Calculations on cubic PaN(100) grown on cubic ZrC(100), coincidence cell 2 with r2SCAN+rVV10 yield a work of separation W_sep of 1.99 J/m², a shortest nearest-neighbour distance across the interface of 2.54 Å and a work function difference (PaN minus ZrC) of -0.804 eV.
With r2SCAN+rVV10 with HSE06 band edges, we obtain for P63/mmc InGaO3(10-12) on Fm-3m LuN(100) a valence band step from LuN to InGaO3 of -2.45 eV and a conduction band step from LuN to InGaO3 of -0.213 eV.